Crystal	Symmetry	Case	Method	Remark	Result
(001) TaNb2Ge6 surface	No. 21	20.2 Å slab	LDA	-	density of electronic states g(E) within roughly 0.2 eV on either side of the Fermi level 0.562 states/eV per atom
Sr3In4Ge2	No. 12	-	HSE06	-	density of electronic states g(E) within roughly 0.2 eV on either side of the Fermi level 0.173 states/eV per atom
B19 TiPd	Pmma	(100) surface, 6.8 Å film	TASK	-	density of electronic states g(E) within roughly 0.2 eV on either side of the Fermi level 1.283 states/eV per atom
(001) Lu5Ir2 surface	No. 15	3.5 Å slab	r2SCAN	-	density of electronic states g(E) within roughly 0.2 eV on either side of the Fermi level 0.952 states/eV per atom
(101) InGa2Te4 surface	No. 121	16.3 Å slab	r2SCAN	-	density of electronic states g(E) within roughly 0.2 eV on either side of the Fermi level 0.409 states/eV per atom
(11-20) HfPdNiAl surface	No. 187	6.2 Å slab	PBEsol	-	density of electronic states g(E) within roughly 0.2 eV on either side of the Fermi level 0.837 states/eV per atom
(0001) TaAlSi surface	No. 153	13.5 Å slab	PBEsol	-	density of electronic states g(E) within roughly 0.2 eV on either side of the Fermi level 0.506 states/eV per atom
TaNbSn	No. 107	-	r2SCAN+SOC	-	density of electronic states g(E) within roughly 0.2 eV on either side of the Fermi level 0.414 states/eV per atom; Fermi velocity averaged over the Fermi surface 4.694 10⁵ m/s
(11-20) AlNbC2 surface	No. 166	7.8 Å slab	WC	doubtful	density of electronic states g(E) within roughly 0.2 eV on either side of the Fermi level 0.355 states/eV per atom
CaCu9Cd2	-	(100) surface slab, about 8 Å thick, with zinc in place of the outermost cadmium	r2SCAN	doubtful	density of electronic states g(E) within roughly 0.2 eV on either side of the Fermi level 0.317 states/eV per atom
(110) Zr3NbCu2 surface	No. 123	9.3 Å slab	PBEsol	-	density of electronic states g(E) within roughly 0.2 eV on either side of the Fermi level 1.297 states/eV per atom
Sc5Rh4Sn	P4/mmm	-	N12	-	density of electronic states g(E) within roughly 0.2 eV on either side of the Fermi level 0.409 states/eV per atom
ordered CdS0.5Se0.5	No. 141	-	optB86b-vdW	-	density of electronic states g(E) within roughly 0.2 eV on either side of the Fermi level 0.245 states/eV per atom
(100) BaRu2Ge2 surface	No. 70	9.5 Å slab	r2SCAN	-	density of electronic states g(E) within roughly 0.2 eV on either side of the Fermi level 0.680 states/eV per atom
Ni2Si (dinickel silicide)	No. 225	(111) surface plane, 15.2 Å slab	vdW-DF3-opt1	-	density of electronic states g(E) within roughly 0.2 eV on either side of the Fermi level 0.605 states/eV per atom
(110) Sc5Ag4Al surface	No. 123	4.8 Å slab	HSE06	-	density of electronic states g(E) within roughly 0.2 eV on either side of the Fermi level 0.797 states/eV per atom